- antiperovskite SrPt₃P: DFT-r2SCAN ρλ along the worst axis 21.8 ×10⁻¹⁶ Ω m²
- hexagonal Ba₂PdAgSb₂ (P6̄m2, no. 187): r2SCAN+rVV10 reflectivity at 450 nm 34 %, reflectivity at 550 nm 37 %, reflectivity at 633 nm 37 %, reflectivity at 650 nm 37 %
- CsNa2TeCl (Cmcm): r2SCAN+rVV10 volume 33.5 Å³/atom
- tetragonal TiV₂Mo₅ (I4/mmm, no. 139): DFT-r2SCAN calculated band-gap energy 0.00 eV
- tetragonal LaIr₂Sn₂ (I4/mmm, no. 139): DFT-r2SCAN reflectivity at 450 nm 47 %, reflectivity at 550 nm 47 %, reflectivity at 633 nm 43 %, reflectivity at 650 nm 42 %
- Rb2Sr2UO6 (C2/m): r2SCAN shifted to the HSE06 gap long-wavelength limit of the optical refractive index n_∞ 1.75, clamped-ion dielectric permittivity ε(∞) 3.06, n(589 nm) 1.78, birefringence in the long-wavelength limit 0.074, birefringence at 589 nm 0.081, Abbe number 35
- MgS (P63/m): r2SCAN+rVV10 electric field gradient V_zz at Mg 1.03 ×10²¹ V/m², (V_xx − V_yy)/V_zz at the Mg site 0.56, absolute value of eQV_zz/h at the magnesium nucleus 4.95 MHz, highest pure quadrupole resonance frequency of magnesium 1.41 MHz, electric field gradient V_zz at S -1.24 ×10²¹ V/m², (V_xx − V_yy)/V_zz at the S site 0.45
- monoclinic TeSO₄ (C2/c, no. 15): r2SCAN+rVV10 hole effective mass at 4° from the normal to the ab plane 1.5 m₀, b-axis hole mass m_h,b 2.9 m₀, hole effective mass m_h* at 4° from [100] 6.8 m₀